{"compound": "ordered Mg0.5Zn0.5O", "space_group": "Pmc21", "system": "chromium at the zinc position, an ordered alloy", "method": "r2SCAN with HSE06 band edges", "remark": "an unsure finite-size correction; such peaks were too low in GaN; this method missed its lab check on levels", "PL band maximum ħω_max for radiative capture of a VBM hole in charge state +1 [eV]": 0.76}
{"compound": "InAl3P4", "space_group": "P-43m", "system": "Pd on Al's site, an ordered alloy", "method": "r2SCAN with HSE06 band edges", "remark": "such peaks were too low in GaN", "E_em (radiative e⁻ capture, initial charge 0) [eV]": 1.04}